Simulation summary

When the band of the Si-N stretch of N bonded to two C, Hf and Si (mixed with the skeletal bend at N bonded to two C, Hf and Si; one mode per cell) at the reacting site after the step Hf(NEtMe)4 → Hf(NEtMe)3* + NEtMe* on bare Si(100), with buckled dimers (p(2×2)) (1.2 nm² cell) is calculated with r²SCAN+rVV10 (remark: the product may have lower forms), the mean length of the stretching bonds is 1.867 Å, the Cartesian force constant between the bond's two atoms (along the bond) is 8.6 eV/Å² and the share of the named motion in the band is 36 %.
When the band of the O-H stretch of OH bonded to Al (2 modes per cell) on AlN(0001) slab with its topmost Al atoms present as 75% Al–OH and 25% Al–H2O (slab model with a cell area of 1.0 nm²) is calculated with rev-vdW-DF2 (remark: the slab has an unscreened polarization field), the mean length of the stretching bonds is 0.974 Å.
We ran r²SCAN+rVV10 on the band of the Hf-O stretch of O bonded to C and Hf (2 modes per cell) at the reacting site after the step O-H* + Hf(OMe)4 → O-Hf(OMe)3* + MeOH on α-cristobalite SiO2(101) surface with 4.9 single silanol groups per nm² (slab model with a cell area of 1.6 nm²) (remark: the product may have lower forms) and found that its mean length of the stretching bonds is 1.954 Å and its Cartesian force constant between the bond's two atoms (along the bond) is 20.4 eV/Å².
When the band of the S-H stretch of SH2 bonded to Zn (the 3rd highest in wavenumber of 6 such; one mode per cell) on mixed adlayer of H2S, SH and H on sphalerite-structure ZnS(110), formed by adsorbing one molecule per top-layer Zn and dissociating a third of the molecules (slab model with a cell area of 1.2 nm²) is calculated with r²SCAN+rVV10, the mean length of the stretching bonds is 1.368 Å and the Cartesian force constant between the bond's two atoms (along the bond) is 20.3 eV/Å².
When the band of the Hf-O stretch of OH bonded to Hf (3 modes per cell) on amorphous HfO2 surface with 6.7 OH groups per nm² (slab model with a cell area of 1.2 nm²) is calculated with r²SCAN+rVV10 (remark: one small patch, and a learned potential made the glass), the mean length of the stretching bonds is 2.015 Å, the Cartesian force constant between the bond's two atoms (along the bond) is 14.2 eV/Å² and the share of the named motion in the band is 53 %.
When the band of the symmetric C-H stretch of CH3 bonded to Si (2 modes per cell) at the reacting site after the step O-H* + SiMe2(NMe2)2 → O-SiMe2(NMe2)* + HNMe2 on hydroxylated α-Al2O3(0001), with 15.3 bridging OH per nm² (1.4 nm² cell) is calculated with rev-vdW-DF2 (remark: the product may have lower forms), the mean length of the stretching bonds is 1.104 Å.
We ran rev-vdW-DF2 on the band of the Ge-H stretch of GeH bonded to three Ge (one mode per cell) at the reacting site before the step Ge-H* + SiMe3(NMe2) → Ge-SiMe3* + HNMe2 on hydrogen-terminated germanium (100)-(2×1) with one hydrogen atom at each end of every dimer (slab model with a cell area of 1.3 nm²) and found that its mean length of the stretching bonds is 1.557 Å.
When the band of the symmetric N-H stretch of NH2 bonded to Hf (one mode per cell) at the reacting site after the step N-HfCl3* + NH3 → N-HfCl2(NH2)* + HCl (earlier: HfCl4 binds at N-H and loses Cl as HCl) on β-phase Si3N4 (0001) surface with areal densities of 6.0 NH2/nm² and 6.0 NH/nm² (slab model with a cell area of 1.5 nm²) is calculated with rev-vdW-DF2 (remark: the product may have lower forms), the mean length of the stretching bonds is 1.026 Å.
We ran rev-vdW-DF2 on the band of the In-O stretch of OH bonded to Hf and In (mixed with the skeletal bend at Hf bonded to three Cl and two O; skeletal bend at OH bonded to three In; one mode per cell) at the reacting site after the step O-H* + HfCl4 → O-HfCl3* + HCl on hydroxylated bixbyite In2O3(111) surface with 3.4 bridging OH/nm² (slab model with a cell area of 1.8 nm²) (remark: the product may have lower forms) and found that its mean length of the stretching bonds is 2.197 Å.
We ran r²SCAN+rVV10 on the band of the Si-H stretch of SiH bonded to two Ge and Si (one mode per cell) at the reacting site before the step Si-H* + MoO2Cl2 → Si-MoO2Cl* + HCl on H-terminated Si0.5Ge0.5(100)-(2×1) (one H per dimer atom) (slab model with a cell area of 1.2 nm²) (remark: one random arrangement of the alloy) and found that its mean length of the stretching bonds is 1.492 Å and its Cartesian force constant between the bond's two atoms (along the bond) is 16.2 eV/Å².
We ran PBEsol on the band of the antisymmetric Ga-O stretch of OH bonded to two Ga (mixed with the skeletal bend at OH bonded to two Ga; Ga-O stretch of OH bonded to Ga; 8 modes per cell) on hydroxylated (010) surface of β-Ga2O3 with terminal and bridging OH densities of 5.8 and 5.8 nm⁻² respectively (slab model with a cell area of 1.4 nm²) and found that its mean length of the stretching bonds is 1.893 Å.